Simulation summary

crystal  case  method  remark  density of states within about 0.2 eV of the Fermi level [states/eV per atom]
ZrTiSi2  (100) film, about 7 Å thick (on the ordered crystal's own axes), with Ta for the outermost Ti  DFT (PBEsol)  doubtful: the average over energy may be far from the value at the Fermi level itself, and can even change the other way  0.628